Computed values

Formula	Symmetry	Case	Theory	Remark	Energy of substitution [eV]
TiMo3	Fm-3m, #225	scandium atom occupying a titanium lattice site, 1 in 8	hybrid DFT (HSE06)	-	1.34
In2Ga2S3Te	Pm, #6	lead atom occupying an indium lattice site (6-fold site), 1 in 8	DFT (r2SCAN)	-	1.00
TaNb2MoS8	P1	Sb substituting for Nb (site 2 of 2), 1 in 4	DFT-PBEsol	doubtful: it includes the strain energy of another functional's geometry	5.18
ZnP2O4H4	Pmma	S substituting for O (2-fold site), 1 in 16	rVV10	doubtful: the cell isn't fully relaxed	2.88
Ca5Mg	P-6m2	Al substituting for Mg, 1 in 4	PET-OMat-S (machine-learned potential)	-	-0.32
La3BiO7	Cmcm	Ca substituting for La (7-fold site), 1 in 12	DFT-PBEsol	-	3.44
GaAl3N2As2	Pm, #6	silicon atom occupying an aluminum lattice site (site 1 of 3), 1 in 12	hybrid DFT (HSE06)	doubtful: it includes the strain energy of another functional's geometry	2.24
BaRh2SnAs	I4mm	Sb substituting for As, 1 in 5	hybrid DFT (HSE06)	-	0.59
SnZrNb2S8	P3m1, #156	copper atom occupying a tin lattice site, 1 in 4	vdW-DF2	doubtful: it includes the strain energy of another functional's geometry	1.54
perovskite YGaO3	Pnma	Cd substituting for Ga, 1 in 8	r²SCAN+rVV10	-	4.65
φ-AgIn2	I4/mcm	Hg substituting for In, 1 in 16	MACE-MPA-0 (machine-learned potential)	-	0.12
Pt3In2	P6_3/mmc, #194	thallium atom occupying an indium lattice site (site 2 of 3), 1 in 16	SOGGA	doubtful: it includes the strain energy of another functional's geometry	0.94
ThPo2Br2	C2/m, #12	selenium atom occupying a bromine lattice site, 1 in 12	PET-MAD-S 1.6 (machine-learned potential)	-	1.18
RuRhNi2Al4	P4/mmm	Cu substituting for Ru, 1 in 4	hybrid DFT (HSE06)	doubtful: it includes the strain energy of another functional's geometry	1.45
YSc2N3	Pmmn, #59	aluminum atom occupying a scandium lattice site (site 1 of 2), 1 in 8	rev-vdW-DF2	doubtful: it includes the strain energy of another functional's geometry	2.55
Mg2Pd9In	P4/mmm, #123	tin atom occupying an indium lattice site, 1 in 4	r²SCAN+D3(BJ)	doubtful: it includes the strain energy of another functional's geometry	-0.13
CaBiO2I	Cmcm, #63	fluorine atom occupying an oxygen lattice site, 1 in 12	DFT-PBEsol	-	0.36
CoPdP	P4/nmm, #129	rhodium atom occupying a cobalt lattice site, 1 in 8	DFT (r2SCAN)	-	-0.17
La2Rh4ZnGe3	C222	Sn substituting for Ge (4-fold site), 1 in 9	optB86b-vdW	doubtful: it includes the strain energy of another functional's geometry	0.19
InGa3PAs3	R3m, #160	cadmium atom occupying an indium lattice site, 1 in 4	hybrid DFT (HSE06)	doubtful: it includes the strain energy of another functional's geometry	0.90
MgZn2WO6	R3	Al substituting for Zn (3-fold site), 1 in 8	vdW-DF2	doubtful: it includes the strain energy of another functional's geometry	-2.95
TiTaAl4	I-4m2, #119	tin atom occupying an aluminum lattice site (next to 8 Al and 4 Ti), 1 in 16	PET-OMAD-S (machine-learned potential)	-	0.67
Al6C3N2	R-3m	Ga substituting for Al (next to 3 C), 1 in 24	DFT-PBEsol	-	1.10
PbRu2TiO6	R3, #146	bismuth atom occupying a lead lattice site, 1 in 4	DFT (r2SCAN)	-	0.34
MgCd3Hg3S7	P1	Al substituting for Hg (site 1 of 3), 1 in 6	SCAN+rVV10	doubtful: it includes the strain energy of another functional's geometry	-1.86
AuIn	P6_3/mmc, #194	lead atom occupying an indium lattice site, 1 in 16	optB88-vdW	doubtful: it includes the strain energy of another functional's geometry	0.37
Ti5Ge3	P-31m, #162	indium atom occupying a germanium lattice site, 1 in 18	DFT (r2SCAN)	-	1.89
chalcopyrite CuBSe2	I-42d	Ta substituting for Cu, 1 in 8	vdW-DF2	doubtful: it includes the strain energy of another functional's geometry	3.64
Ca2BiSbO6	R-3, #148	arsenic atom occupying an antimony lattice site, 1 in 4	optB88-vdW	doubtful: it includes the strain energy of another functional's geometry	1.26
MgIrGe	P4/nmm	Mn substituting for Ir, 1 in 8	MACE-MPA-0 (machine-learned potential)	-	0.85
SrNiCuZn	R3m, #160	lithium atom occupying a zinc lattice site, 1 in 8	DFT (r2SCAN)	-	0.92
ZrIr2Zn	Fm-3m, #225	gold atom occupying an iridium lattice site, 1 in 16	DFT-PBEsol	-	1.03